Simulation summary

[transition-state theory on PBEsol with r2SCAN+rVV10's prefactor] a single Mn adatom on Cu(110) (remark: the same calculation in r2SCAN+rVV10 missed its lab check on barriers; the prefactor is assumed, and may be tenfold off): rate per path of exchange with a surface atom (25 °C) = 1.5e+08 s⁻¹, rate per path of exchange with a surface atom (100 °C) = 9.8e+08 s⁻¹, rate per path of exchange with a surface atom (250 °C) = 8.7e+09 s⁻¹, rate per path of exchange with a surface atom (400 °C) = 2.9e+10 s⁻¹
[transition-state theory on PBEsol] Bi monomer on Rh(110) (remark: the same calculation in r2SCAN+rVV10 missed its lab check on barriers; the prefactor is assumed, and may be tenfold off): rate per path of exchange with a surface atom (25 °C) = 5.7e-09 s⁻¹, rate per path of exchange with a surface atom (100 °C) = 6.9e-05 s⁻¹, rate per path of exchange with a surface atom (250 °C) = 3.1 s⁻¹, rate per path of exchange with a surface atom (400 °C) = 1200 s⁻¹
[transition-state theory on PBEsol with r2SCAN+rVV10's prefactor] Si monomer on Mg(0001) (remark: the same calculation in r2SCAN+rVV10 missed its lab check on barriers; the prefactor is assumed, and may be tenfold off): rate per path of exchange with a surface atom (25 °C) = 6.7e+08 s⁻¹, rate per path of exchange with a surface atom (100 °C) = 4e+09 s⁻¹, rate per path of exchange with a surface atom (250 °C) = 3.1e+10 s⁻¹, rate per path of exchange with a surface atom (400 °C) = 9.8e+10 s⁻¹
[transition-state theory on r2SCAN+rVV10] single W atom adsorbed on the Ti(0001) surface at a biaxial tensile strain of 1.5% (remark: not checked against measurements; functionals disagree on its spin; the prefactor is assumed, and may be tenfold off): rate per path of exchange with a surface atom (25 °C) = 0.044 s⁻¹, rate per path of exchange with a surface atom (100 °C) = 39 s⁻¹, rate per path of exchange with a surface atom (250 °C) = 94000 s⁻¹, rate per path of exchange with a surface atom (400 °C) = 7.6e+06 s⁻¹
[transition-state theory on RPBE with r2SCAN+rVV10's prefactor] Al monomer on Ta(100) (remark: the same calculation in r2SCAN+rVV10 missed its lab check on barriers; the prefactor is assumed, and may be tenfold off): rate per path of exchange with a surface atom (25 °C) = 1.4e-16 s⁻¹, rate per path of exchange with a surface atom (100 °C) = 8.4e-11 s⁻¹, rate per path of exchange with a surface atom (250 °C) = 0.00032 s⁻¹, rate per path of exchange with a surface atom (400 °C) = 1.4 s⁻¹
[transition-state theory on PBEsol with r2SCAN+rVV10's prefactor] Al monomer on W(100) (remark: the same calculation in r2SCAN+rVV10 missed its lab check on barriers; the prefactor is assumed, and may be tenfold off): rate per path of exchange with a surface atom (25 °C) = 2e-19 s⁻¹, rate per path of exchange with a surface atom (100 °C) = 4.6e-13 s⁻¹, rate per path of exchange with a surface atom (250 °C) = 8.1e-06 s⁻¹, rate per path of exchange with a surface atom (400 °C) = 0.084 s⁻¹
[transition-state theory on PBEsol] Mg monomer on Pd(100) (remark: the same calculation in r2SCAN+rVV10 missed its lab check on barriers; the prefactor is assumed, and may be tenfold off): rate per path of exchange with a surface atom (25 °C) = 1.7e-07 s⁻¹, rate per path of exchange with a surface atom (100 °C) = 0.0014 s⁻¹, rate per path of exchange with a surface atom (250 °C) = 40 s⁻¹, rate per path of exchange with a surface atom (400 °C) = 12000 s⁻¹
[transition-state theory on r2SCAN+rVV10] a single W adatom on Al(111) with Mg in a quarter of its top layer (remark: not checked against measurements; the adatom is metastable, as it's lower once it enters or rearranges the surface; a lower route may have been missed; functionals disagree on its spin; the added element's arrangement is assumed; the prefactor is assumed, and may be tenfold off): rate per path of exchange with a surface atom (25 °C) = 1.8e+08 s⁻¹, rate per path of exchange with a surface atom (100 °C) = 1.8e+09 s⁻¹, rate per path of exchange with a surface atom (250 °C) = 2.8e+10 s⁻¹, rate per path of exchange with a surface atom (400 °C) = 1.4e+11 s⁻¹
[transition-state theory on PBEsol with r2SCAN+rVV10's prefactor] Sb monomer on Ag(100) (remark: the same calculation in r2SCAN+rVV10 missed its lab check on barriers; the prefactor is assumed, and may be tenfold off): rate per path of exchange with a surface atom (25 °C) = 0.95 s⁻¹, rate per path of exchange with a surface atom (100 °C) = 290 s⁻¹, rate per path of exchange with a surface atom (250 °C) = 200000 s⁻¹, rate per path of exchange with a surface atom (400 °C) = 7.5e+06 s⁻¹
[transition-state theory on r2SCAN+rVV10] individual Pd adatom on top of the second pseudomorphic Pd layer on Mo(110) (remark: not checked against measurements; the adatom is partly embedded, or the surface buckles under it; probably depends on the cell's size; the added element's arrangement is assumed; the prefactor is assumed, and may be tenfold off): rate per path of exchange with a surface atom (25 °C) = 5.7e-05 s⁻¹, rate per path of exchange with a surface atom (100 °C) = 0.13 s⁻¹, rate per path of exchange with a surface atom (250 °C) = 860 s⁻¹, rate per path of exchange with a surface atom (400 °C) = 110000 s⁻¹
[transition-state theory on r2SCAN+rVV10] Ta monomer on Ir(100) (remark: this method missed its lab check on barriers; the prefactor is assumed, and may be tenfold off): rate per path of exchange with a surface atom (25 °C) = 4e-10 s⁻¹, rate per path of exchange with a surface atom (100 °C) = 9.5e-06 s⁻¹, rate per path of exchange with a surface atom (250 °C) = 0.90 s⁻¹, rate per path of exchange with a surface atom (400 °C) = 520 s⁻¹
[transition-state theory on r2SCAN+rVV10 with PBEsol's prefactor] single Co adatom on Ru(0001) with In in a quarter of its top layer (remark: not checked against measurements; the slab's magnetism may be an artefact; the added element's arrangement is assumed; the prefactor is assumed, and may be tenfold off): rate per path of exchange with a surface atom (25 °C) = 6.8e-17 s⁻¹, rate per path of exchange with a surface atom (100 °C) = 4.1e-11 s⁻¹, rate per path of exchange with a surface atom (250 °C) = 0.00016 s⁻¹, rate per path of exchange with a surface atom (400 °C) = 0.70 s⁻¹
[transition-state theory on r2SCAN+rVV10] Y monomer on Au(100) (remark: this method missed its lab check on barriers; the adatom is metastable, as it's lower once it enters or rearranges the surface; the prefactor is assumed, and may be tenfold off; only a scale, as the barrier is under 3 kT): rate per path of exchange with a surface atom (100 °C) = 1.7e+11 s⁻¹, rate per path of exchange with a surface atom (250 °C) = 3.7e+11 s⁻¹, rate per path of exchange with a surface atom (400 °C) = 5.8e+11 s⁻¹